ωB97X-D3(BJ) gives gaseous AlBr3(SMe2)⁺ (doublet, cation of: tribromo(dimethyl sulfide)aluminium) a shortest central atom–ligand distance d(Al–Br) of 2.197 Å, a maximum Al–Br distance (central atom to ligand) of 2.330 Å, an Al–S distance of 2.302 Å, a smallest bromine–aluminum–bromine angle of 77 °, a largest bromine–aluminum–bromine bond angle of 127 ° and a θ_min(Br–Al–S) of 106 °.

ωB97X-D3(BJ) gives gaseous AlBr3(OMe2)⁻ (doublet, in loosely held pieces, anion of: tribromo(dimethyl ether)aluminium) a shortest d(Al–Br) of 2.349 Å and an Al–O distance of 5.074 Å.